r2SCAN+D3(BJ) predicts that AsS₂Sc₃Se₄ (space group Cm, no. 8) has a shortest As nearest-neighbour distance of 2.415 angstrom and a longest As bond length in the first coordination shell of 2.520 angstrom.
DFT-HSE06 predicts that Al₂As₂Cs₂S (space group C2/m, no. 12) has a shortest As nearest-neighbour distance of 2.506 angstrom and a longest As bond length in the first coordination shell of 2.507 angstrom.
DFT-PBEsol gives Al2In2PAs3 (space group C2/m) a shortest As nearest-neighbour distance of 2.636 angstrom and a longest As bond length in the first coordination shell of 2.852 angstrom.
DFT-r2SCAN predicts that AgAsO₄Zn (space group I4̄, no. 82) (+1.5% biaxial strain in the (001) plane) (remark: doubtful: two programs disagree under PBEsol) has a shortest As nearest-neighbour distance of 1.695 angstrom and a longest As bond length in the first coordination shell of 1.695 angstrom.
DFT-r2SCAN gives NaYAs2O7 (space group C2) (+2% uniaxial strain along [100]) (remark: doubtful: two programs disagree under PBEsol) a shortest As nearest-neighbour distance of 1.661 angstrom.
DFT-r2SCAN gives WAs₂ (tungsten diarsenide) (space group C2/m, no. 12) a shortest As nearest-neighbour distance of 2.432 angstrom and a longest As bond length in the first coordination shell of 2.964 angstrom.
DFT-r2SCAN predicts that barium tungsten arsenide (BaWAs₃) (space group C2/m, no. 12) has a shortest As nearest-neighbour distance of 2.384 angstrom and a longest As bond length in the first coordination shell of 2.580 angstrom.
DFT-HSE06 predicts that GaAl3As2PSb (space group Pm) has a shortest As nearest-neighbour distance of 2.452 angstrom and a longest As bond length in the first coordination shell of 2.517 angstrom.